Simulation summary

the gas-phase reaction NHI2 → NI2 + H; a collision-limit estimate on PBE0-D3(BJ) (remark: not checked against measurements); log10 k∞ (s⁻¹), upper bound, 200 °C: -21.3; log10 k∞ (s⁻¹), upper bound, 300 °C: -14.7; log10 k∞ (s⁻¹), upper bound, 400 °C: -10.0
the gas-phase reaction GeMe2F2 → GeMeF2 + Me; a collision-limit estimate on ωB97M-V//PBE0-D3(BJ) (remark: not checked against measurements); log10 k∞ (s⁻¹), upper bound, 200 °C: -19.0; log10 k∞ (s⁻¹), upper bound, 300 °C: -12.4; log10 k∞ (s⁻¹), upper bound, 400 °C: -7.8